First-principles data

| Formula | Space group | System | Method | Remark | Result |
|---|---|---|---|---|---|
| La5NiTe2 | Pbam, no. 55 | (100) facet, 8.1 Å slab | HISS | doubtful: it includes the strain energy of another functional's geometry | surface energy per unit area 0.6 J/m2 |
| ScPt2Zn | I-4m2, no. 119 | - | r2SCAN | - | DOS within ~0.2 eV of EF 0.321 states/eV per atom; mean Fermi speed 6.109 10⁵ m/s |
| Ba2ScPd4Sb3 | P-4m2, no. 115 | neutral V_Sb center (4-fold site), 30-site supercell, all Δμ = 0 relative to the elemental phases | r2SCAN+SOC | doubtful: it includes the strain energy of another functional's geometry | formation energy E_f 4.0 eV |
| GaAlSeS | P3m1, no. 156 | 2D slab, 2-layer | PBEsol+D3 | doubtful | ionization potential 5.1 eV |